## gaseous TaCl2(NMe2), name: dichloro(dimethylamido)tantalum
ωB97M-V//ωB97X-D3(BJ) results
remark: not checked against measurements; a ground state's spin is unsure
vertical detachment energy of the anion: 1.09 eV

## gaseous ReF, name: rhenium monofluoride
B2GP-PLYP-D3(BJ)//ωB97X-D3(BJ) results
remark: not checked against measurements
vertical detachment energy of the anion: 1.76 eV

## gaseous CHFClBr, name: bromochlorofluoromethane
B2GP-PLYP-D3(BJ)//ωB97X-D3(BJ) results
remark: not checked against measurements; not a one-electron transition, so may not be a spectrum's first strong band
VDE (anion optimizes to a loose complex of fragments): 3.78 eV

## gaseous C2HF3, name: trifluoroethylene
B2GP-PLYP-D3(BJ)//ωB97X-D3(BJ) results
remark: not checked against measurements; the ion is at best metastable
vertical detachment energy of the anion: 1.10 eV

## gaseous SH(NEtMe), name: (ethylmethylamido)hydridosulfur
ωB97M-V//ωB97X-D3(BJ) results
remark: not checked against measurements; spin-contaminated
VDE (anion optimizes to a loose complex of fragments): 2.64 eV

## gaseous C2N2, name: cyanogen
ωB97M-V//ωB97X-D3(BJ) results
remark: not checked against measurements
vertical detachment energy of the anion: 0.74 eV

## gaseous TeO3, name: tellurium trioxide
ωB97M-V//ωB97X-D3(BJ) results
remark: not checked against measurements; spin-contaminated
vertical detachment energy of the anion: 4.58 eV

## gaseous ZrCl(OMe), name: chloro(methoxo)zirconium
ωB97M-V//ωB97X-D3(BJ) results
remark: not checked against measurements
vertical detachment energy of the anion: 1.16 eV

## gaseous OEt, name: ethoxyl radical
B2GP-PLYP-D3(BJ)//ωB97X-D3(BJ) results
remark: not checked against measurements
vertical detachment energy of the anion: 1.80 eV

## gaseous NbI, name: niobium monoiodide
PBE0-D3(BJ)//ωB97X-D3(BJ) results
remark: not checked against measurements; a ground state's spin is unsure; probably a little low, as the bonds to iodine come out too short
vertical detachment energy of the anion: 1.40 eV

## gaseous IrO3, name: iridium trioxide
B2GP-PLYP-D3(BJ)//ωB97X-D3(BJ) results
remark: not checked against measurements; the double hybrid and the other functionals disagree
vertical detachment energy of the anion: 4.20 eV

## gaseous SiH3(Me-amd), name: (N,N'-dimethylacetamidinato)silane
r2SCAN-D4//ωB97X-D3(BJ) results
remark: not checked against measurements; the ion is at best metastable
vertical detachment energy of the anion: 0.78 eV